r2SCAN+rVV10 run on clean monoclinic ZrO2(-111) surface, O atom (bonded to C; 5.3 Å above the adsorbate-free surface's top heavy atom) of intact adsorbed W(CO)6, surface concentration Γ = 0.75 nm⁻² finished: d_O-C = 1.15 Å
DFT-HSE06 run on diamond cubic elemental silicon, complex formed by Bi at a substitutional site and Te at a substitutional site, net spin moment: 0 μB for charge +3, 1 μB for charge +2 (remark: one charge is never the lowest (negative U); the pair isn't bound at some charges) finished: (2+/3+) level relative to the valence band maximum = 0.15 eV, (2+/3+) level's depth below the conduction band minimum = 0.99 eV
DFT-r2SCAN run on a-InGaO (In:Ga = 2:1), Ga atom (bonded to 5 O; 2.52 Å from the defect) at interstitial H (charge -1; as a hydroxyl; nearest metals Ga at 2.5 Å, In at 2.7 Å, In at 2.8 Å, In at 3.0 Å and In at 3.1 Å) (remark: such values missed their lab check; a learned potential made the glass; it may ionize in a larger cell; metals trap two of the electrons, and in HSE06 such forms are almost never as stable as charge +1; includes a lasting rearrangement of the glass) finished: ⁷¹Ga quadrupolar coupling constant C_Q = 14.1 MHz, quadrupole asymmetry parameter η = 0.51
HSE06 on r2SCAN geometries run on ZnO (P63mc) with Pb on 2.78% of the Zn sites (1.2×10²¹ cm⁻³), periodic array of neutral dopants, at the undoped r2SCAN lattice, no spin-orbit coupling (remark: not checked against measurements) finished: computed center of gravity of the in-gap impurity band relative to the valence-band maximum = 1.00 eV, computed offset from the valence band maximum to the bottom of the in-gap dopant band = 0.76 eV, computed in-gap impurity band maximum above the valence band edge = 1.05 eV, electron filling of the in-gap dopant band = 100 %, Pb-projected weight of the in-gap impurity band = 27 %, projection of the in-gap impurity band onto the atoms adjacent to Pb = 56 %